Computed values

Q: What does DFT-r2SCAN give for ordered Nb0.5Ta0.5O2 (Cm, No. 8) (remark: doubtful: it includes the strain energy of another functional's geometry)?
A: The heat of formation is -2.48 eV atom⁻¹.

Task: estimate the WC result for diamond (carbon).
Answer: Poisson's ratio (Voigt–Reuss–Hill average) 0.076, Vickers hardness predicted by an empirical model 77.20 GPa, polycrystalline P-wave velocity 17.92 km s⁻¹, transverse elastic wave velocity in the polycrystal 12.14 km s⁻¹ and Debye temperature ΘD from the average sound velocity 2201 K
In experiments on C (Fd-3m), the Poisson's ratio is 0.07 (diamond, 298 K), the Knoop hardness is 8000 kgf/mm² (diamond, natural), the longitudinal speed of sound is 18000 m/s (diamond, average value), the transverse speed of sound is 12.31 km/s (cubic, 298 K, quasi-isotropic) and the Debye temperature is 2230 K (diamond).

Q: What does r2SCAN+rVV10 give for Nb4CN3 (Cmmm, No. 65) (shear strain of +3.38% between the [001] and [010] directions)?
A: The density of states within about 0.2 eV of the Fermi energy is 0.380 states/eV per atom.

Task: estimate the HSE06@PBE result for ZrSrN2 (R-3m, No. 166).
Answer: calculated band gap 1.32 eV

Q: What does DFT-PBE give for Pt3Cd3SnSb (Pm) (-2% biaxial strain in the (100) plane)?
A: The distance from Sn to its farthest first-shell neighbor is 2.750 Å and the relative change in the (100) interplanar spacing is 2.444 %.

Q: What does rev-vdW-DF2 give for MoSTe (P-3m1, No. 164)?
A: The mean atomic volume is 21.9 Å^3/atom.

Q: What does SevenNet-l3i5 (machine-learned potential) give for HfRu2IrO8 (P2/m)?
A: The lowest zone-center optical phonon frequency (negative if imaginary) is 80.23 cm-1.

Task: estimate the CHGNet 0.3.0 (machine-learned potential) result for PbTaO3 (Pm-3m) (at 20 GPa).
Answer: bulk modulus 224 GPa